Formula; System; Method; Remark; Band position (harmonic approximation) [cm-1]
α-cristobalite SiO₂(101) with a single-silanol density of 4.9 nm⁻²; band of the Si-O stretch of OH bonded to Hf and Si (one mode per cell) at the reacting site after the step O-HfCl(OH)2* + H2O → O-Hf(OH)3* + HCl (earlier: HfCl4 binds at O-H and loses Cl as HCl, then H2O replaces the grafted group's Cl with OH, releasing HCl (twice)), in-plane cell area of 1.6 nm²; rev-vdW-DF2; "such values missed their lab check in r2SCAN+rVV10; the product may have lower forms"; 819